Computed values

crystal, symmetry, case, functional, remark, result
V_N near the SiO2/GaN interface on the polar faces of GaN, -, "3.9 Å into the GaN from interface 1, the Ga face, (0001), of GaN against SiO2, total charge +2, reaction: H in the N vacancy → the vacancy + H on a nearby anion", r²SCAN, one path at one site in one model; only H's modes are counted; not checked against measurements, "ΔE_ZPE‡ (forward, H) -0.004 eV; zero-point energy contribution to the forward reaction barrier for deuterium -0.003 eV; change in reverse barrier height due to zero-point energy, H case -0.166 eV; zero-point energy correction to the reverse barrier for deuterium -0.117 eV; reaction-energy shift from zero-point motion for ¹H 0.162 eV; ΔE_ZPE (reaction, D) 0.114 eV"
gas-phase silylation reaction TiF4 + Si2H6 → Ti(SiH3)F3 + SiH3F, -, -, ωB97M-V//ωB97X-D3(BJ), -, ratio of the Eckart tunneling-corrected to the uncorrected rate constant for the highest TS at 100 °C 1; ratio of the Eckart tunneling-corrected to the uncorrected rate constant for the highest TS at 200 °C 1; ratio of the Eckart tunneling-corrected to the uncorrected rate constant for the highest TS at 300 °C 1; ratio of the Eckart tunneling-corrected to the uncorrected rate constant for the highest TS at 400 °C 1
gaseous GeH2Br2⁺, -, "doublet, cation of: dibromogermane", ωB97X-D3(BJ), -, Hirshfeld charge of the germanium atom 0.50 e; partial charge per H atom (Hirshfeld) 0.03 e; partial charge per Br atom (Hirshfeld) 0.22 e; Hirshfeld atomic spin population of germanium 0.01; Hirshfeld spin on each H 0.00; Hirshfeld spin on each Br 0.50
gaseous Ti(OMe)3, -, name: trimethoxotitanium, B2GP-PLYP-D3(BJ)//ωB97X-D3(BJ), not checked against measurements, vertical ionisation energy (VIE) 6.64 eV; IE_ad 6.43 eV
glassy InGaZnO4, -, "Zn atom (bonded to 4 O; 2.91 Å from the defect) at an O vacancy (charge +2; the missing O was bonded to 1 In, 1 Ga and 1 Zn; nearest metals In at 2.1 Å, Zn at 2.2 Å, Ga at 2.4 Å, Zn at 2.9 Å and Zn at 3.0 Å)", LAK on r2SCAN geometries, such values missed their lab check; a learned potential made the glass, ⁶⁷Zn C_Q 35.2 MHz
the reaction W(cyclo[CCHCHCHCHCH])* → W* + cyclo[CCHCHCHCHCH]* on Si-terminated tetragonal WSi2(112), -, -, rev-vdW-DF2, this method puts whole depositions too far uphill, ΔE of reaction with adsorbates at infinite separation 1.76 eV
β-trisilicon tetranitride, "P6_3/m, #176", "complex formed by Si-site P and a missing N atom, charge -3, spin 1/2, on the N site with 3 Si at a mean 1.74 Å, about Cs symmetry, nucleus: N with 2 Si at 1.62 to 1.63 Å, 2.75 Å from the atom with the most spin", r2SCAN on HSE06 geometries, its atoms moved far from the named sites, ¹⁴N quadrupole coupling constant e²qQ/h -1.26 MHz; spin-up minus spin-down electron count in the atom's Voronoi cell 0.127 electrons
gaseous S(OH), -, name: hydroxosulfur, ωB97X-D3(BJ), -, E_ZPE 0.365 eV
polar orthorhombic (Pca21) ZrO2 with Ba on 6.25% of the cation sites and W on 6.25% of the cation sites, -, "fully relaxed, single Zr28Ba2W2O64 SQS", GGA-PBEsol, not checked against measurements, lattice parameter a 5.312 Å; cell parameter b 5.106 Å; unit-cell dimension along the c axis 5.131 Å
"aqueous conversion of [Zr(OH)(H2O)6]³⁺ (pentagonal bipyramidal, singlet) to [Zr(OH)(H2O)7]³⁺ (dodecahedral, singlet)", -, water in the balanced reaction taken as liquid, ωB97M-V/SMD//B3LYP-D4 with no outer waters, not checked against measurements, change in standard Gibbs free energy at 25 °C -5.1 kJ/mol
AlMeCl2 adsorbed on amorphous HfO2 with 6.7 OH per nm², -, "intact molecule, surface coverage 0.84 nm^-2", HSE06-D3//r2SCAN+rVV10, "not checked against measurements; partly dissociated, with a bond stretched by over 18%; one small patch, and a learned potential made the glass; counts from the monomer, though the vapour can be largely dimers", "electronic adsorption energy ΔE_ads, exothermic negative -2.83 eV"
an extra O atom in amorphous W4N, -, "mean over cells, without zero-point energy", RPBE on rescaled r2SCAN geometries, not checked against measurements; for H in metallic glasses such barriers are mostly above the measured ones; a learned potential made the glass, activation energy for permeation per atom relative to triplet O2 gas -0.17 eV